Computed values

With r2SCAN, we obtain for a neutral Ni-on-P antisite in BaTiNiP2 in I-4m2 (25-atom cell, from the pure elements) a defect formation energy of 3.65 eV.
With r2SCAN, we obtain for the point defect V_Pd⁰ (9-fold site) in Pb₂Pd₃Te₂ in Pmmn (28-site supercell, all Δμ = 0 relative to the elemental phases) a defect formation energy of 0.88 eV.
Calculations on the point defect Ti_Cu⁰ in CuRh₃Ti₂ in P3̄m1 (36-site supercell, all Δμ = 0 relative to the elemental phases) with HSE06 (remark: doubtful: it includes the strain energy of another functional's geometry) yield a defect formation energy of -0.57 eV.
With PBEsol, we obtain for the point defect V_Al⁰ (next to 8 Al and 6 Mn) in Al₄Mn₃ in I4/mmm (in the aluminum-rich limit, using a cell of 35 atoms) a defect formation energy of 1.95 eV.
Calculations on a neutral Sn interstitial in Sn3Pt2S10 in P-3m1 (45-atom cell, from the pure elements) with rev-vdW-DF2 (remark: doubtful: the cells may differ in a second way, such as a distortion that only some of them made, so their differences needn't come from the stated change) yield a defect formation energy of 0.69 eV.
Calculations on the point defect Asᵢ⁰ in AsRhSr in P6₃/mmc (24-site supercell, all Δμ = 0 relative to the elemental phases) with LDA (remark: doubtful: it includes the strain energy of another functional's geometry) yield a defect formation energy of -0.09 eV.
With BEEF-vdW, we obtain for the point defect V_Zn⁰ (site 2 of 3) in Cu₄MgZn₃ in P4/mmm (32-site supercell, all Δμ = 0 relative to the elemental phases) (remark: doubtful: it includes the strain energy of another functional's geometry) a defect formation energy of 1.39 eV.
Calculations on the point defect Si_Pd⁰ in CoPdSi in P4/nmm (24-site supercell, all Δμ = 0 relative to the elemental phases) with LDA (remark: doubtful: it includes the strain energy of another functional's geometry) yield a defect formation energy of 0.91 eV.
With PBEsol, we obtain for the point defect V_Al⁰ in AlAuSc in P6̄2c (36-site supercell, all Δμ = 0 relative to the elemental phases) (remark: doubtful) a defect formation energy of 2.20 eV.
With r2SCAN, we obtain for the point defect V_Nb⁰ (site 1 of 4) in CN₅Nb₄Ti₂ in P1 (36-site supercell, all Δμ = 0 relative to the elemental phases) a defect formation energy of 1.24 eV.
With r2SCAN, we obtain for the point defect Si_Au⁰ in AuC₂SiV₄ in P6̄m2 (32-site supercell, all Δμ = 0 relative to the elemental phases) a defect formation energy of -0.11 eV.
With HSE06, we obtain for the point defect Bi_Se⁰ in Bi₃OSe₃ in P6₃/m (28-site supercell, all Δμ = 0 relative to the elemental phases) (remark: doubtful: it includes the strain energy of another functional's geometry) a defect formation energy of 0.93 eV.